Calculated properties

When a surface O atom (bonded to 3 Ru, and to Mo of the adsorbate; level with the adsorbate-free surface's top heavy atom) beside intact adsorbed MoCl5 on Ru(0001)-(2×2) with 0.25 ML of O in hcp sites (0.99 nm⁻² coverage) is calculated with r2SCAN+rVV10 (remark: at best metastable, as a reacted form is lower), the min. O-Ru bond distance is 2.01 Å, the longest O–Ru bond length is 2.04 Å and the r(O_surf–Mo_ads) is 2.06 Å.